acac loss from adsorbed Rh(C₂H₄)(acac), giving Rh(C₂H₄)* + acac*, on Rh(100), acac: acetylacetonate
functional: RPBE//rev-vdW-DF2
activation energy from the adsorbed reactant: 0.50 eV

the aqueous cleavage of the Si-H bond of Si(SiH3)2(OH)-H (a cluster model of silicon) by OH⁻ with N(CH3)4⁺, 3 further explicit waters, etchant at 1 mol/L, its parts already together, an alternative to the lowest path found, associative path
functional: PBE0-D3(BJ)/SMD//B3LYP-D4
remark: this method missed its lab check
effective activation Gibbs energy at 25 °C (maximum rise above the lowest preceding minimum, reactants included): 60.8 kJ mol⁻¹

monoclinic ZrO₂, Ga_Zr-N_O, charge +3, at a 3-fold site of O, C1 symmetry, local vibrational mode: the 2nd highest of 2, mainly a stretch of O-N
functional: RPBE at r²SCAN's lattice
remark: its lab check passed, but had no case like this
mode frequency (harmonic): 953 cm^-1

amorphous In-Ga-Zn oxide (In:Ga:Zn = 1:4:1), Zn atom (neighbours O at 1.90, 1.94, 1.96 and 2.00 Å; nearest metal Ga at 2.88 Å), defect-free, quenched sample 6
functional: HSE06 ΔSCF on r²SCAN geometries
remark: not checked against measurements; a learned potential made the glass
Zn 2p core-level binding energy shift relative to the Zn average in the defect-free film: -0.07 eV

aqueous-phase addition reaction [MoO₄]²⁻ + C₆H₆O → [MoO₃(C₆H₅O)(OH)]²⁻, ligand, in any protonation state: phenolate
functional: ωB97M-V/SMD//B3LYP-D4 with no outer waters
remark: not checked against measurements, and ωB97M-V/SMD's mean absolute error on binding constants is 9.3 log units
base-10 logarithm of the equilibrium constant at 25 °C: -7.9
standard free energy of reaction (ΔG°_r, 25 °C): 45.0 kJ mol⁻¹

wurtzite GaN (P63mc), Ca on Ga's site next to a vacancy of Ga, net spin 1 μB at charge -1 and 2 μB at charge -2, in a metastable form at charge -2
functional: r2SCAN
remark: one charge is never the lowest (negative U); the pair isn't bound at some charges; one charge would lose its carrier to a band; such energies were too low in their lab check
vertical electron photoionization energy of the defect in charge state -2: 0.81 eV
vertical emission energy for radiative hole capture at charge state -2: 1.56 eV

gas-phase dissociative ionization e⁻ + HNsBu2 → CH3CH2CHNHCH(CH3)CH2CH3⁺ + CH3 + 2 e⁻, parent molecule: di-sec-butylamine
functional: CCSD(T)//ωB97X-D3(BJ)
0 K thermochemical threshold energy: 8.39 eV

La₂Hf₂O₇ (amorphous), reaction La-O + HF → La-F + H-O of one molecule with one La-O bond, one 2.43 Å bond, chosen for its low-lying saddle point, between the attacked La (bonded to 5 O) and the leaving O (bonded to 1 Hf and 2 La, at 118° and 129° to the bond)
functional: PBE0-D3(BJ) on r²SCAN+rVV10 geometries
remark: the same calculation in r2SCAN+rVV10 missed its lab check on reaction energies; a learned potential made the glass; other bonds change too; the search is unsure in glasses with a metal; the molecule falls apart with no barrier; the attacked bond doesn't fully break
ΔEr with respect to the isolated gas molecule and the empty glass host (exothermic if < 0): -1.80 eV

single interstitial Sn atom in a-SiBCN:H with 8% H, q = +4, midgap Fermi level, mean over the most stable site in each supercell
functional: DD-PBE0 on r²SCAN geometries
remark: not checked against measurements; the glass is a bond-switching model; the guest binds to a flaw of the glass in some cells; the glass settled further in some cells
solution energy relative to a free Sn atom: 1.55 eV

4H-SiC, Mg_Si-Sc_Si, 4H polytype, charge -1, spin 1, on the hexagonal site of Si and the quasi-cubic site of Si, about C1 symmetry, nucleus: Sc with 4 C at 2.10 to 2.18 Å, part of the defect, 2.1 Å from the atom with the most spin
functional: DD-PBE0 on HSE06 geometries
remark: not checked against measurements; the ground state is unsure
⁴⁵Sc quadrupolar coupling constant CQ: 9.65 MHz

hydroxylated monoclinic HfO₂(1̄11) surface with terminal and bridging OH densities of 2.3 and 2.3 nm⁻², respectively, reaction O-H* + Cu(hfac)(vtms) → O-Cu(vtms)* + Hhfac (first ligand exchange; vtms = vinyltrimethylsilane), 1.31 nm² supercell
functional: transition-state theory on ωB97M-V//r²SCAN+rVV10
remark: r2SCAN+rVV10 missed its lab check on barriers; a higher saddle may lie on the way; a lower path may exist; other bonds change too; the products lie above the transition state
log10 of the rate constant in s⁻¹ from the adsorbed state at 100 °C: -12.8
log10 of the rate constant in s⁻¹ from the adsorbed state at 200 °C: -7.2
log10 of the rate constant in s⁻¹ from the adsorbed state at 300 °C: -3.6
log10 of the rate constant in s⁻¹ from the adsorbed state at 400 °C: -1.0

Zn₂SnO₄ (P₄₁₂₂) doped to 1.5×10²¹ cm⁻³ with Ge on the Zn sublattice (6.25% of sites), ordered array of neutral impurities, 4 nearest-neighbor O, pure host's r2SCAN lattice, local symmetry 2, spin-orbit coupling neglected
functional: r2SCAN
remark: not checked against measurements; another form is close in energy, and other methods may prefer it
computed HOMO–LUMO gap of the doped supercell over the sampled k-points: 1.076 eV

C on Si's site with added H near the interface of nitrided SiO2 on the polar faces of 4H-SiC, 4H-SiC (0001) Si-face/SiO₂ after nitridation, interface 1, 0.7 Å into the 4H-SiC
functional: HSE06
remark: one site in one model; the passivant doesn't stay bonded at the defect
total spin magnetization in charge state 0: 1 μ_B
largest atomic Hirshfeld spin population, on C, charge state 0: 0.49 μ_B

Na adatom on freestanding pristine 1H-WSe₂ monolayer, biaxially stretched by 2%, transition state for permeation through the layer
functional: r²SCAN+rVV10
atom-to-midplane distance of the sheet: 0.20 Å
Na Bader charge: 0.78 e
Hirshfeld moment on Na: 0.01 μ_B
N↑ − N↓: 1 μ_B
d_min(Na–W): 2.45 Å
d_min(Na–Se): 2.46 Å

amorphous ternary oxide containing indium and gallium in a mole ratio of 1 to 5, O atom (bonded to 3 Ga; 3.90 Å from the defect) at interstitial H (charge -1; as a hydroxyl; nearest metals Ga at 2.2 Å, Ga at 2.3 Å, In at 2.7 Å, Ga at 3.3 Å and Ga at 3.6 Å)
functional: r2SCAN
remark: not checked against measurements; a learned potential made the glass; the structure isn't a minimum in HSE06; it may ionize in a larger cell; metals trap two of the electrons, and in HSE06 such forms are almost never as stable as charge +1; without the cell's charged background, about 0.2 eV higher per unit of positive charge; with the core hole its sign may differ
initial-state O 1s core-level binding energy shift relative to the O average in the defect-free film: 0.74 eV
ΔEB(O 1s, initial state) with respect to the same site in the defect-free cell: 0.06 eV

ferroelectric Pca2_1 Hf₀.₅Zr₀.₅O₂(001) film sandwiched between Ta-terminated TaN(111) electrodes under short-circuit conditions, 8 cation planes (ordered alloy), rock-salt TaN under strain to fit the film, abrupt single-domain interfaces, polarization taken relative to cubic fluorite, top interface missing 1/2 O per outermost cation, polarized away from the top interface
functional: TASK on r²SCAN+rVV10 geometries
remark: not checked against measurements; an electrode reconstructed; an electrode reconstructed in the reference capacitor
change in electron barrier height at the top interface relative to the stoichiometric interface: 0.30 eV

Zn on Ga's site with added H near the interface of Si3N4 on the polar faces of GaN, interface 1 (Si₃N₄ on Ga-polar GaN(0001)), 3.5 Å into the GaN
functional: HSE06
remark: one site in one model; shallow levels aren't counted; its depth differs with its charge
charge state stable throughout the band gap of GaN: 0.00 e

rock-salt MgO, B_Mg-Sc_Mg, charge +1, spin 1/2, about Cs symmetry, nucleus: O with 1 B at 1.53 Å and 5 Mg at 2.09 to 2.40 Å, 1.53 Å from the atom with the most spin, mean of 2 alike
functional: HSE06
¹⁷O isotropic hyperfine coupling constant: -58.7 MHz
anisotropic ¹⁷O hyperfine coupling constant b (A∥ = a + 2b): -6.01 MHz
¹⁷O quadrupole coupling constant: -4.30 MHz
η: 0.06
site spin magnetisation (Voronoi-cell integration): 0.043 electrons
site-projected net spin of s character (PAW sphere): 0.006 electrons

layered hexagonal Al₀.₆₇Sc₀.₃₃N co-doped with 2.08 cat% Ca and 2.08 cat% Ti, held flat, stress-free, Al₃₀Sc₁₆TiCaN₄₈ SQS supercell, one configuration
functional: HSE06 on r²SCAN+rVV10 geometries
remark: not checked against measurements
total energy relative to the wurtzite structure: 65.3 meV per formula unit

single Ir atom adsorbed at an A-type, square-microfaceted step of Re(0001)
functional: r²SCAN+rVV10
step-foot site energy referenced to the terrace: -1.326 eV

diffusion of the pair of substitutional Cu and a vacancy on Si sites along the Σ11 (113)[1-10] symmetric tilt grain boundary in fluorite CoSi2
functional: RPBE
remark: not checked against measurements; a path might leave an antisite behind; a lower path may exist
migration barrier along [11̄0]: 1.75 eV
migration barrier along the easiest direction, referenced to bulk: 0.21 eV
migration barrier in the easiest direction minus the bulk's, plus the segregation energy: -2.42 eV

amorphous ternary oxide containing indium and zinc in a mole ratio of 1 to 2, Zn atom (bonded to 4 O; 2.64 Å from the defect) at interstitial H (charge +1; as a hydroxyl; nearest metals Zn at 2.4 Å, Zn at 2.4 Å, Zn at 2.5 Å, Zn at 2.6 Å and In at 2.8 Å)
functional: LAK on r²SCAN geometries
remark: such values missed their lab check; a learned potential made the glass
⁶⁷Zn quadrupole coupling constant (C_Q): -6.4 MHz

H-terminated Ge(111) (one H per surface Ge atom), etch step (*Ge)SiF3 + HF(g) + H2O(g) → *GeH + H2O(g) + SiF4(g) (HF breaking the last Si-Ge back bond, with H2O as the proton's relay), cell area 1.25 nm²
functional: rev-vdW-DF2//r²SCAN+rVV10
remark: not checked against measurements
coadsorption energy E_coads of both reactant molecules (negative = bound): -0.75 eV

CaF₂(111) surface, reaction Ca* + 2 F* + Zn(C2H5)2(g) → Ca vacancy + CaF(C2H5)(g) + ZnF(C2H5)(g) at a top Ca atom (originally bonded to 7 F), 1.52 nm² supercell
functional: rev-vdW-DF2//r²SCAN+rVV10
remark: r2SCAN+rVV10 missed its lab check on which materials etch
net reaction energy per atom removed: 7.53 eV

zircon-type HfSiO₄, B_Si-V_O, charge 0, spin 1/2, about Cs symmetry, nucleus: B with 3 O at 1.39 Å, part of the defect, 4.13 Å from the atom with the most spin
functional: HSE06
remark: in a test radical the isotropic part was over 25% off the all-electron value
¹¹B Fermi contact term A_iso: -1.05 MHz
dipolar hyperfine coupling T of ¹¹B (A∥ = a_iso + 2T): 1.25 MHz

β-Si₃N₄, B_Si-Hf_Si, charge 0, spin 1/2, about Cs symmetry, nucleus: Si with 4 N at 1.69 to 1.76 Å, 1.76 Å from the atom with the most spin
functional: HSE06
remark: the isotropic part lacks core polarization
²⁹Si Fermi contact term: 23.8 MHz
b(²⁹Si) (A∥ = a + 2b): 0.40 MHz

OH-terminated a-Al₂O₃ with 5.4 HF/nm² adsorbed (rearranged structure), reaction HF(g) → HF(surface, split or whole), 1.11 nm² supercell
functional: RPBE//r²SCAN+rVV10
remark: not checked against measurements; a rebuilt layer, which a real surface needn't reach; one patch of a glass that a learned potential made
average reaction energy from 3.6 per nm² to this coverage: -0.13 eV

uncovered (110) surface of GeO₂ with the rutile structure, ordered monolayer of the sulfonic acid C8H18O3S (R-SO3H → RSO3* + H*, R = octyl, H* on a surface anion)
functional: BEEF-vdW on rev-vdW-DF2 geometries
remark: this kind of calculation missed its lab check; sensitive to the slab's thickness; at one density or more, not every molecule is bonded to the surface
optimal packing density among 2.8, 3.74 and 4.2 (lowest energy per molecule): 2.80 molecules/nm²

amorphous In-Zn oxide (In:Zn = 2:1), Zn atom (bonded to 4 O; 3.85 Å from the defect) at an O vacancy (charge 0; the missing O was bonded to 4 In; nearest metals In at 1.7 Å, In at 2.4 Å, In at 2.5 Å, In at 2.8 Å and Zn at 3.7 Å)
functional: r2SCAN
remark: such values missed their lab check; a learned potential made the glass; includes a lasting rearrangement of the glass
⁶⁷Zn quadrupole coupling constant (C_Q): -14.1 MHz
quadrupole asymmetry parameter η: 0.60

w-AlN, Nᵢ, μ_tot(q = -2) = 1 μB, μ_tot(q = -3) = 0 μB
functional: HSE06
remark: one charge is never the lowest (negative U)
(2-/3-) defect level above the top of the valence band: 4.18 eV
(2-/3-) defect level below the bottom of the conduction band: 1.41 eV

hydroxylated β-Ga₂O₃(010) at a terminal OH coverage of 5.8 nm⁻² and a bridging OH coverage of 5.8 nm⁻², surface Ga atom (bonded to 5 O, and to F of the adsorbate; 1.9 Å below the adsorbate-free surface's top heavy atom; Ga-O 1.88 to 2.12 Å, Ga-adsorbate F 2.06 Å) beside intact adsorbed MoF6, areal coverage of 0.73 per square nanometer
functional: PBEsol ΔSCF on r²SCAN+rVV10 geometries
remark: its lab check passed, but had no case like this; its calibration, in a metal, may not carry over; at best metastable, as a reacted form is lower; a bond of the surface opens
BE(Ga 2p3/2) relative to E_vac of the surface prior to adsorption (single-line experimental calibration): 1122.77 eV

otherwise H-covered Si(110), band of the symmetric Si-Cl stretch of Cl bonded to Si (mixed with the motion of the slab's own bonds; Si-Si stretch of Si bonded to three Cl and Si; the lower in wavenumber of 2 such; one mode per cell) at the reacting site after the step SiCl4(g) → SiCl3* + Cl* (at two bonded surface atoms (bare Si and bare Si)), 1.3 nm² cell
functional: rev-vdW-DF2
remark: not checked against measurements; the product may have lower forms; less sure, as it couples to atoms that were held
surface-normal component of the infrared intensity per cell: 2.8 km/mol